HSE06 run on full-Heusler TiFe2Ge (Fm-3m, cubic) finished: V/N = 11.6 Å³ per atom
r²SCAN run on ScAlN2 (P3m1, trigonal), (0001) plane strained biaxially by -2.4% finished: V/N = 12.1 Å³ per atom
PBEsol run on In2GaAl3N6 (P31m, trigonal) finished: V/N = 12.2 Å³ per atom
rev-vdW-DF2 run on GePtS2Se2 (Imm2, orthorhombic) finished: V/N = 21.8 Å³ per atom
PBEsol run on VNb3 (Fm-3m, cubic) finished: V/N = 16.4 Å³ per atom
PBEsol+U run on ScAuO2 (R-3m, rhombohedral) finished: V/N = 13.5 Å³ per atom
PBEsol run on Ti2Pt2GeSi (P-4m2, tetragonal) finished: V/N = 16.9 Å³ per atom
GFN1-xTB (tight binding) run on In4GaAlN6 (P3m1, trigonal) finished: V/N = 15.7 Å³ per atom
r²SCAN+D3(BJ)-ATM+SOC run on NaLuPo2 (R-3m) finished: V/N = 32.4 Å³ per atom
rVV10 run on Ag2Au2TeSe (Cmm2) finished: V/N = 26.6 Å³ per atom
HSE06 run on LiScRhSb (F-43m, cubic) finished: V/N = 16.2 Å³ per atom
PBEsol run on CuNiO2 (C2/m), -1% biaxial strain in the (001) plane finished: V/N = 9.2 Å³ per atom